Computed values

scalar-relativistic r2SCAN gives a free pair of neutral selenium and bromine atoms (lowest electronic state identified) a HOMO energy at 0.3 Å of -2.56 eV, a HOMO energy at 0.35 Å of -2.86 eV, a HOMO energy at 0.4 Å of -2.27 eV, a HOMO energy at 0.45 Å of -2.30 eV, a HOMO energy at 0.5 Å of -3.89 eV and a HOMO energy at 0.6 Å of -3.61 eV.